Computed values

Ta4Sb2AsP in P-3m1 by SevenNet-0 (machine-learned potential) → Voigt–Reuss–Hill shear modulus 20.13 GPa, E_Hill 57.73 GPa, single-crystal elastic constant C11 152.8 GPa, single-crystal elastic constant C12 136.8 GPa, single-crystal elastic constant C13 143.7 GPa, single-crystal elastic constant C33 173.2 GPa
B2 ZnCu by PET-OMat-S (machine-learned potential) → Voigt–Reuss–Hill shear modulus 33.03 GPa, E_Hill 90.41 GPa, single-crystal elastic constant C11 122.7 GPa, single-crystal elastic constant C12 110.7 GPa, single-crystal elastic constant C44 83.53 GPa, Poisson's ratio (Hill) 0.369; vs measured: shear modulus 36.9 GPa (298 K, Hill average of single-crystal elastic constants, ultrasonic), C11 129.1 GPa (bcc, single crystal, ordered), C12 109.7 GPa (298 K, adiabatic), C44 82.4 GPa (298 K, adiabatic), Poisson's ratio 0.356 (298 K, adiabatic, Hill average of single-crystal elastic constants, ultrasonic); ZnCu (bcc): Young's modulus 98.067 GPa (polycrystal)
PtRbCsH4 in I-4m2 by PET-OMat-S (machine-learned potential) → Voigt–Reuss–Hill shear modulus 5.91 GPa, E_Hill 15.30 GPa, single-crystal elastic constant C11 17.63 GPa, single-crystal elastic constant C12 10.13 GPa, single-crystal elastic constant C13 7.36 GPa, single-crystal elastic constant C33 27.67 GPa
In5LiS4Se4 in P-42m by SevenNet-0 (machine-learned potential) → Voigt–Reuss–Hill shear modulus 12.47 GPa, E_Hill 31.56 GPa, single-crystal elastic constant C11 37.00 GPa, single-crystal elastic constant C12 24.35 GPa, single-crystal elastic constant C13 14.56 GPa, single-crystal elastic constant C33 27.38 GPa
AlCuW in Imma by PET-OMAD-S (machine-learned potential) → Voigt–Reuss–Hill shear modulus 101.8 GPa, E_Hill 260.8 GPa, Poisson's ratio (Hill) 0.281, longitudinal wave velocity of the polycrystalline aggregate 5.396 km s⁻¹, vt (polycrystal) 2.977 km s⁻¹, elastic-constant Debye temperature TD 417.7 K
ZnMg4Se2Te3 in Cm by PET-MAD-S 1.6 (machine-learned potential) → Voigt–Reuss–Hill shear modulus 16.93 GPa, E_Hill 44.61 GPa, Poisson's ratio (Hill) 0.318, longitudinal wave velocity of the polycrystalline aggregate 4.010 km s⁻¹, vt (polycrystal) 2.073 km s⁻¹, elastic-constant Debye temperature TD 223.2 K
LaCsO2 in R-3m by MACE-MPA-0 (machine-learned potential) → Voigt–Reuss–Hill shear modulus 30.76 GPa, E_Hill 78.57 GPa, single-crystal elastic constant C11 136.6 GPa, single-crystal elastic constant C12 48.43 GPa, single-crystal elastic constant C13 22.06 GPa, single-crystal elastic constant C33 89.59 GPa
CoZn2 in C2/m by PET-OMat-S (machine-learned potential) → Voigt–Reuss–Hill shear modulus 45.68 GPa, E_Hill 120.5 GPa, highest Gamma-point phonon wavenumber of the calculated cell 256.7 1/cm, Poisson's ratio (Hill) 0.319, longitudinal wave velocity of the polycrystalline aggregate 4.589 km s⁻¹, vt (polycrystal) 2.366 km s⁻¹
PbCdRb2Te4 in I-42m by PET-OMAD-S (machine-learned potential) → Voigt–Reuss–Hill shear modulus 6.77 GPa, E_Hill 18.00 GPa, single-crystal elastic constant C11 28.42 GPa, single-crystal elastic constant C12 13.00 GPa, single-crystal elastic constant C13 9.20 GPa, single-crystal elastic constant C33 40.13 GPa
Cd8SeTe7 in Pmm2, on the lattice of Hg8SeTe7 by MACE-MPA-0 (machine-learned potential) → Voigt–Reuss–Hill shear modulus 12.30 GPa, E_Hill 32.72 GPa, Poisson's ratio (Hill) 0.331, longitudinal wave velocity of the polycrystalline aggregate 3.014 km s⁻¹, vt (polycrystal) 1.516 km s⁻¹, elastic-constant Debye temperature TD 152.9 K
V2MoGe in Ama2 by PET-OMat-S (machine-learned potential) → Voigt–Reuss–Hill shear modulus 91.01 GPa, E_Hill 235.0 GPa, Poisson's ratio (Hill) 0.291, longitudinal wave velocity of the polycrystalline aggregate 6.220 km s⁻¹, vt (polycrystal) 3.376 km s⁻¹, elastic-constant Debye temperature TD 464.6 K
SnCaSb2 in I-42d by PET-OMAD-S (machine-learned potential) (remark: doubtful: the cell is unstable against strain in DFT) → Voigt–Reuss–Hill shear modulus 14.51 GPa, E_Hill 38.29 GPa, single-crystal elastic constant C11 90.06 GPa, single-crystal elastic constant C12 53.48 GPa, single-crystal elastic constant C13 2.27 GPa, single-crystal elastic constant C33 53.48 GPa
ordered In0.25Ga0.75N in Pmm2 by PBEsol → Voigt–Reuss–Hill shear modulus 88.58 GPa, E_Hill 226.7 GPa, Poisson's ratio (Hill) 0.280, theoretical Vickers hardness (Hv, empirical model) 13.38 GPa, longitudinal wave velocity of the polycrystalline aggregate 6.720 km s⁻¹
Ag5Ge in Amm2 by PET-MAD-S 1.6 (machine-learned potential) → Voigt–Reuss–Hill shear modulus 19.14 GPa, E_Hill 53.52 GPa, Poisson's ratio (Hill) 0.398, longitudinal wave velocity of the polycrystalline aggregate 3.405 km s⁻¹, vt (polycrystal) 1.403 km s⁻¹, elastic-constant Debye temperature TD 182.4 K
BiKBaTe3 in P21/m by PET-MAD-S 1.6 (machine-learned potential) → Voigt–Reuss–Hill shear modulus 13.98 GPa, E_Hill 35.26 GPa, Poisson's ratio (Hill) 0.261, longitudinal wave velocity of the polycrystalline aggregate 2.844 km s⁻¹, vt (polycrystal) 1.617 km s⁻¹, elastic-constant Debye temperature TD 156.8 K
FeBi2ScO6 in R-3 by MACE-MPA-0 (machine-learned potential) → Voigt–Reuss–Hill shear modulus 51.53 GPa, E_Hill 131.3 GPa, single-crystal elastic constant C11 221.2 GPa, single-crystal elastic constant C12 108.2 GPa, single-crystal elastic constant C13 35.92 GPa, single-crystal elastic constant C33 129.3 GPa
CuTi2Hf in P4/mmm by PET-OMat-S (machine-learned potential) → Voigt–Reuss–Hill shear modulus 52.50 GPa, E_Hill 136.1 GPa, single-crystal elastic constant C11 177.6 GPa, single-crystal elastic constant C12 70.96 GPa, single-crystal elastic constant C13 92.51 GPa, single-crystal elastic constant C33 137.4 GPa
ZnBaGe2O6 in R-3, on the lattice of SrZnGe2O6 by MACE-MPA-0 (machine-learned potential) → Voigt–Reuss–Hill shear modulus 45.01 GPa, E_Hill 122.3 GPa, single-crystal elastic constant C11 257.5 GPa, single-crystal elastic constant C12 112.6 GPa, single-crystal elastic constant C13 82.73 GPa, single-crystal elastic constant C33 229.3 GPa
Ba4In in I4/m by PET-OMAD-S (machine-learned potential) → Voigt–Reuss–Hill shear modulus 7.36 GPa, E_Hill 17.71 GPa, single-crystal elastic constant C11 14.81 GPa, single-crystal elastic constant C12 5.83 GPa, single-crystal elastic constant C13 6.04 GPa, single-crystal elastic constant C33 27.23 GPa
Pb6Zn4Se2TeS7 in Pm by PET-OMat-S (machine-learned potential) → Voigt–Reuss–Hill shear modulus 18.67 GPa, E_Hill 48.62 GPa, Poisson's ratio (Hill) 0.302, longitudinal wave velocity of the polycrystalline aggregate 3.228 km s⁻¹, vt (polycrystal) 1.719 km s⁻¹, elastic-constant Debye temperature TD 191.9 K
CuMn4Hf5 in P4/mmm by MACE-MPA-0 (machine-learned potential) → Voigt–Reuss–Hill shear modulus 70.02 GPa, E_Hill 176.5 GPa, single-crystal elastic constant C11 227.6 GPa, single-crystal elastic constant C12 67.12 GPa, single-crystal elastic constant C13 77.77 GPa, single-crystal elastic constant C33 204.6 GPa
B5PAs3Sb in R3m by MACE-MPA-0 (machine-learned potential) → Voigt–Reuss–Hill shear modulus 70.16 GPa, E_Hill 183.4 GPa, single-crystal elastic constant C11 254.5 GPa, single-crystal elastic constant C12 103.9 GPa, single-crystal elastic constant C13 102.1 GPa, single-crystal elastic constant C33 306.8 GPa
CdGeCl6 in R-3 by PBEsol → Voigt–Reuss–Hill shear modulus 16.26 GPa, E_Hill 41.29 GPa, single-crystal elastic constant C11 45.47 GPa, single-crystal elastic constant C12 13.99 GPa, single-crystal elastic constant C13 23.03 GPa
TbRu2GeC in Cmcm by PET-OMat-S (machine-learned potential) → Voigt–Reuss–Hill shear modulus 61.80 GPa, E_Hill 165.0 GPa, Poisson's ratio (Hill) 0.335, longitudinal wave velocity of the polycrystalline aggregate 5.160 km s⁻¹, vt (polycrystal) 2.570 km s⁻¹, elastic-constant Debye temperature TD 342.0 K